First-principles data

With r2SCAN molecular dynamics, we obtain for the recoil ejection of Br from the surface of initially bare Si(100), with buckled dimers (p(2×2)), then modified (added HBr: 5.1 per nm²) (kick along the outward normal to the Br atom, which has 1 Br-Si bond to the surface and is outermost, 1.18 nm² cell at 0 K, one trajectory after a recoil of 5.062 eV) a restoring force on the bromine atom at t = 16.19 fs of 2.37 eV/Å, a restoring force on the bromine atom at t = 33.79 fs of 2.20 eV/Å, a restoring force on the bromine atom at t = 53.59 fs of 1.92 eV/Å, a restoring force on the bromine atom at t = 79.99 fs of 1.45 eV/Å and a restoring force on the bromine atom at t = 112.99 fs of 0.42 eV/Å.